SiO$_{2}$(101) (α-cristobalite, single SiOH: 4.9 nm⁻²), Sb atom (in C2H7NOSb; bonded to O and N, and to O of the surface) of the adsorbed product of the step O-Sb(NMe2)2* + H2O → O-Sb(NMe2)(OH)* + HNMe2 (earlier: Sb(NMe2)3 binds at O-H and loses NMe2 as HNMe2), coverage 0.61 × 10¹⁴ cm⁻² / r²SCAN ΔSCF on r²SCAN+rVV10 geometries (remark: not checked against measurements; the product may have lower forms) / initial-state part of the Sb 3d5/2 shift (relative to Sb bonded to 3 N in gaseous Sb(NMe2)3) 2.09 eV